{"compound": "beta-Si3N4", "space_group": "P63/m, hexagonal", "system": "native N interstitial (N_i), total spin moment of 1 μB in the -2 charge state and 0 μB in the -3 charge state, with a metastable structure in the -2 charge state", "method": "HSE06 + one-dimensional multiphonon theory", "remark": "one charge is never the lowest (negative U); an unsure charge correction; from an extrapolated curve; other routes probably dominate; such values missed their lab check badly, and real capture can be far faster", "direct multiphonon capture cross-section at 300 K (hole capture at charge -3) [cm²]": 4.1e-17, "direct multiphonon capture cross-section at 150 K (hole capture at charge -3) [cm²]": 5e-17, "direct multiphonon capture cross-section at 450 K (hole capture at charge -3) [cm²]": 5.6e-17, "direct multiphonon capture coefficient at 300 K (hole capture at charge -3) [cm³/s]": 4.7e-10, "activation energy of the capture cross-section near 300 K (hole capture at charge -3) [eV]": 0.01}
{"compound": "Ta(OMe)5 adsorbed on hydroxylated α-Al2O3(0001), with 15.3 bridging OH per nm²", "system": "non-dissociative adsorption, θ = 0.73 nm⁻²", "method": "r2SCAN+rVV10", "net Bader charge on the adsorbate [e]": -0.05, "vacuum level shift on adsorption [eV]": -0.04}
{"compound": "rhombohedral YOF", "system": "C at an interstitial site (C_i)", "method": "G0W0@r2SCAN + r2SCAN relaxation energies", "remark": "a lower state may be missing; an unsure finite-size correction; the host's gap may be too narrow; not converged with the cell's size; not checked against measurements", "transition level above valence band (+4/+2) [eV]": 2.98}
{"compound": "Hf0.5Zr0.5O2 (polar orthorhombic Pca2₁) doped with Cd on 6.25% of the cation sublattice and charge-balanced by vacancies on 3.12% of O sites", "system": "fully relaxed, one Hf15Zr15Cd2O62 SQS, uniform switching through the tetragonal P4_2/nmc structure", "method": "PBEsol", "remark": "not checked against measurements", "switching barrier [meV per formula unit]": 44.5, "energy of the reversed state relative to the start, with the dopants left in place [meV per formula unit]": 27.5, "spontaneous polarization (half the charge switched along c) [μC/cm²]": 46.1}
{"compound": "the reaction CH2CH* → CH2* + CH* on Si-terminated IrSi(011) (axes b < a < c)", "method": "rev-vdW-DF2", "remark": "this method missed its lab check", "activation barrier from the adsorbed reactant [eV]": 1.51}
{"compound": "amorphous HfO2 on amorphous Al2O3", "system": "model's 32 Al atoms bonded to five O in the amorphous Al2O3 in a stack", "method": "PBEsol on HSE06 geometries", "remark": "atoms' shifts narrowly missed their lab check; one small model of the interface; the frozen core made Al's shifts 12% off in test molecules", "mean initial-state Al 2p binding-energy shift (relative to the mean line inside the amorphous Al2O3) [eV]": 0.11, "lowest initial-state Al 2p binding-energy shift (relative to the mean line inside the amorphous Al2O3) [eV]": -0.44, "highest initial-state Al 2p binding-energy shift (relative to the mean line inside the amorphous Al2O3) [eV]": 0.76}
{"compound": "Pd3Ga7", "space_group": "Im-3m, cubic", "system": "cell and coordinates from the r²SCAN meta-GGA", "method": "LAK", "ballistic conductance per area (across the (001) plane) [×10¹⁵ S/m²]": 0.446, "ballistic conductance per area (across the (110) plane) [×10¹⁵ S/m²]": 0.409, "ballistic conductance per area (across the (111) plane) [×10¹⁵ S/m²]": 0.420}
{"compound": "N-doped amorphous In-Ga-O (one N_O, In:Ga = 3:1)", "system": "O site, original bond lengths 1.85 Å (Ga) and 2.17, 2.31, 2.32 Å (In)", "method": "r²SCAN", "remark": "a learned potential made the glass; not checked against measurements, and a related check on crystals missed; a single hole may be bound too weakly; one site in one model; includes a lasting rearrangement of the glass", "effective correlation energy U [eV]": -0.06}
{"compound": "reaction of adsorbed Ti(CH3)Cl3 with adsorbed H to form adsorbed TiCl3 and adsorbed CH4 on the Si-terminated (111) surface of TiSi2 in the C54 structure", "method": "rev-vdW-DF2", "Ti-C distance in the transition state (breaking bond) [Å]": 2.24, "C-H distance in the transition state (forming bond) [Å]": 1.62, "magnitude of the transition state's imaginary frequency (rigid slab) [cm-1]": 762, "net Bader charge on the adsorbate in the transition state [e]": -0.74, "zero-point correction to the forward barrier [eV]": -0.04}
{"compound": "bare Ru(0001) surface", "system": "surface Ru atom (bonded to 9 Ru, and to O of the adsorbate; level with the adsorbate-free surface's top heavy atom; one of 2 alike) beside intact adsorbed MeSO3H, surface coverage 0.99 nm⁻²", "method": "RPBE ΔSCF on r2SCAN+rVV10 geometries", "remark": "its lab check passed, but had no case like this; at best metastable, as a reacted form is lower", "core-level Ru 3d5/2 binding energy (from the Fermi level, calibrated to one measured line) [eV]": 279.76, "core-level Ru 3d5/2 binding-energy shift (relative to the substrate's own line) [eV]": -0.24}
{"compound": "AcOOH-mediated oxidation of the silicon model compound Si(SiH3)(OH)2–SiH3 at its Si–Si bond in water", "system": "stepwise oxidation mechanism, 3 additional explicit waters, etchant concentration 1 mol/L", "method": "ωB97M-V/SMD//B3LYP-D4", "remark": "this method missed its lab check; the change with temperature is unreliable", "Gibbs energy barrier at 80 °C (largest rise from the reactants or any minimum reached first) [kJ/mol]": 86.2, "log10 of the Eyring rate per bond in s⁻¹ (80 °C, 1 mol/L of etchant)": 0.1}
{"compound": "bare W(110) surface relative to amorphous SiO2 with 4.1 OH nm⁻²", "system": "initial uptake of HfCl4 after the inhibitor (dimethylamino)trimethylsilane (100 Pa; a full layer wherever it stays), precursor supplied at 10 Pa", "method": "transition-state theory on r2SCAN+rVV10 (no better than guessing on published processes)", "remark": "this method missed its lab check on sticking probabilities; first steps on ideal surfaces, not a film's selectivity; one patch of a glass that a learned potential made; the slab has a lower form; this approach missed its lab check on selectivity; uptake on SiO2 may be too high; uptake on W(110) is rough", "log10 of the uptake rate on W(110) over that on SiO2 (150 °C)": 9.4, "log10 of the uptake rate on W(110) over that on SiO2 (250 °C)": 7.7}
{"compound": "RuO(OH)* dissociation to RuO* + OH* over the Ru/Si-terminated CsCl-type RuSi(110) slab", "method": "r2SCAN+rVV10//rev-vdW-DF2", "remark": "this method puts whole depositions too far uphill", "reaction energy (each species adsorbed separately) [eV]": 0.51}
{"compound": "Zr3Al", "space_group": "Pm-3m", "system": "r2SCAN structure", "method": "r²SCAN", "mean Fermi velocity [×10⁵ m/s]": 4.16}
{"compound": "the aqueous conversion of [V(OH)3(H2O)3] (octahedral, triplet) to [V(OH)3(H2O)2] (trigonal bipyramidal, triplet)", "system": "balanced by liquid water", "method": "r2SCAN-D4/SMD//B3LYP-D4 with no outer waters", "remark": "not checked against measurements", "standard Gibbs energy change at 25 °C [kJ/mol]": -17.8}
{"compound": "Ti(NH2)Br3(ads) → Ti(NH)Br3(ads) + H(ads) on TiN(100) with mixed N/Ti termination", "method": "rev-vdW-DF2", "N-H distance in the transition state (breaking bond) [Å]": 1.40, "magnitude of the transition state's imaginary frequency (rigid slab) [cm-1]": 1469, "net Bader charge on the adsorbate in the transition state [e]": -0.68, "zero-point correction to the forward barrier [eV]": -0.16}
{"compound": "Ru–Ir pair (neutral atoms, isolated)", "system": "lowest-energy state found, zero impact parameter, as a function of c.m. collision energy", "method": "scalar-relativistic MP2", "remark": "not checked against measurements; lacks spin-orbit coupling, which matters here", "distance of closest approach (at 30 eV) [Å]": 1.382, "distance of closest approach (at 100 eV) [Å]": 1.170}
{"compound": "gas-phase ligand exchange Rh(acac)(cod) + Al(CH3)3 → Rh(CH3)(cod) + Al(acac)(CH3)2", "system": "acac: acetylacetonate, cod: 1,5-cyclooctadiene", "method": "r2SCAN-D4//ωB97X-D3(BJ)", "remark": "not checked against measurements", "reaction enthalpy at 298 K [kJ/mol]": -54.2}
{"compound": "gas-phase ion-pair formation e⁻ + CoMe(CO)3 → CoMe(CO)2⁻ + CO⁺ + e⁻", "method": "ωB97M-V//ωB97X-D3(BJ)", "remark": "not checked against measurements; the double hybrid and the other functionals disagree; a ground state's spin is unsure; spin-contaminated", "thermochemical threshold energy at 0 K [eV]": 13.90}
{"compound": "fluorinated β-Ga2O3(010), with 11.6 F per nm²", "system": "reaction GaH* + 2 F* → Ga vacancy + GaHF2(g) at a top Ga atom (originally bonded to 3 F and 2 O), 1.37 nm² cell", "method": "HSE06-D3(BJ)//r2SCAN+rVV10", "remark": "not checked against measurements; a state may be metastable; the surface is metastable, as it has a lower form", "desorption energy of the etch product [eV]": 4.05}
{"compound": "HCl on the fully Si–CH3 terminated Si(111) surface", "system": "non-dissociative adsorption, θ = 0.87 nm⁻²", "method": "r2SCAN+rVV10", "deformation energy of the surface [eV]": 0.01, "deformation energy of the adsorbate [eV]": 0.00, "interaction energy of the deformed adsorbate and surface [eV]": -0.15, "nonlocal dispersion term of the adsorption energy [eV]": -0.07, "zero-point energy change on adsorption [eV]": 0.03, "highest harmonic wavenumber of the adsorbate [cm-1]": 2872}
{"compound": "a-InGaZnO4 (low density, 5.53 g/cc)", "system": "Ga atom (bonded to 5 O at 1.88 to 2.00 Å), defect-free, melt-quenched sample 3", "method": "LAK on r2SCAN geometries", "remark": "such values missed their lab check; a learned potential made the glass; the sign means little, as η is near 1", "quadrupole coupling C_Q of ⁷¹Ga [MHz]": -10.5}
{"compound": "gas-phase fragmentation of the SnFBr⁻ anion to SnBr⁻ and atomic fluorine", "method": "ωB97M-V//ωB97X-D3(BJ)", "remark": "not checked against measurements", "dissociation energy at 0 K [eV]": 5.08}
{"compound": "cristobalite-like GeSe2", "space_group": "I-42d, tetragonal", "system": "C at an interstitial site (C_i), under the most favourable growth conditions for the dopant, Δμ_C = 0 eV relative to the elemental phase", "method": "r2SCAN+rVV10 with HSE06 band edges", "remark": "a lower state may be missing; not checked against measurements", "formation energy with Fermi level at valence band top (charge +2) [eV]": 2.30, "formation energy with Fermi level at valence band top (charge +1) [eV]": 2.53, "formation energy with Fermi level at valence band top (charge 0) [eV]": 2.97, "formation energy with Fermi level at valence band top (charge -1) [eV]": 4.82, "formation energy with Fermi level at valence band top (charge -2) [eV]": 6.92, "formation energy with Fermi level in mid gap [eV]": 2.97}
{"compound": "NH3 adsorbed on AlN(10-10), with one F on each top Al and one H on each top N", "system": "non-dissociative adsorption, θ = 1.08 nm⁻²", "method": "rev-vdW-DF2//r2SCAN+rVV10", "remark": "not checked against measurements", "adsorption energy (negative if bound) [eV]": -0.61}
{"compound": "atom of fluorine adsorbed on the GaAs(110) slab with a single OH bound to each uppermost Ga and a single H bound to each uppermost As", "system": "coverage 0.74 per nm², reacted: HF (with H from the surface, unbound)", "method": "RPBE-D3//r2SCAN+rVV10", "remark": "not checked against measurements; the surface is metastable, as it has a lower form; other products may be lower", "reactive adsorption energy from the gas (negative if exothermic) [eV]": -3.59}
{"compound": "polar orthorhombic (Pca21) HfO2", "system": "(101) film at -2% biaxial strain, uniform polarization reversal with the polar and spacer layers swapping roles", "method": "r²SCAN", "remark": "not checked against measurements", "switching barrier [meV per formula unit]": 34.7, "spontaneous polarization (half the charge switched along c) [μC/cm²]": 55.9}
{"compound": "amorphous In-Ga-Zn oxide (In:Ga:Zn = 4:2:3)", "system": "O atom (neighbours Zn at 1.92 Å (which has 3 O), Ga at 2.10 Å (5 O), In at 2.10 Å (5 O), In at 2.58 Å (6 O); 3.3 Å from the defect) at an O vacancy (charge 0; the missing O was bonded to 1 In, 1 Ga and 1 Zn; nearest metals Ga at 1.5 Å, In at 1.7 Å, Zn at 2.3 Å, In at 3.2 Å and Zn at 3.4 Å)", "method": "HSE06 ΔSCF on r2SCAN geometries", "remark": "not checked against measurements; a learned potential made the glass", "core-level O 1s binding-energy shift (relative to its element's mean in the defect-free film) [eV]": -0.11}
{"compound": "wz-Al0.75Sc0.25N:Mg,Hf with 8.33% Mg and 8.33% Hf as percentages of all cation sites", "system": "zero external stress, random alloy modelled by one Al28Sc12Hf4Mg4N48 SQS", "method": "PBEsol", "longitudinal sound speed along c at open circuit [km/s]": 7.49}
{"compound": "pseudomorphic Re/Cu(100)", "method": "r2SCAN+rVV10", "remark": "this method missed its lab check on wetting; a stack has a lower form in a 2×2 cell", "energy per atom to add monolayer 1 from the unstrained bulk metal (negative if it wets) [eV]": 1.21, "energy per atom to add monolayer 2 from the unstrained bulk metal [eV]": 0.88, "energy per atom to add monolayer 3 from the unstrained bulk metal [eV]": 0.39, "change in surface energy from the first monolayer, against the bulk metal [J/m²]": 3.07, "binding energy per atom of the first monolayer against free atoms (positive if bound) [eV]": 6.75, "energy per atom to bury the first monolayer under the substrate's top layer [eV]": -0.34}
{"compound": "oxygen vacancy near the a-HfO2/a-SiO2 interface", "system": "3.1 Å deep in the a-SiO2 layer measured from interface 1, bonded to 2 Si", "method": "r²SCAN", "remark": "one site in one model; the same calculation in HSE06 missed its lab check", "transition level above valence band of amorphous HfO2 (+2/0) [eV]": 1.90, "transition level above valence band of amorphous HfO2 (0/-1) [eV]": 4.15}
{"compound": "amorphous In-Zn oxide (In:Zn = 1:5)", "system": "O atom (bonded to 2 In and 2 Zn; 3.49 Å from the defect) at an O vacancy (charge +2; the missing O was bonded to 4 Zn; nearest metals Zn at 1.7 Å, Zn at 2.1 Å, Zn at 2.9 Å, Zn at 2.9 Å and Zn at 3.0 Å)", "method": "LAK on r2SCAN geometries", "remark": "such values missed their lab check; a learned potential made the glass", "quadrupole coupling C_Q of ¹⁷O [MHz]": 1.94}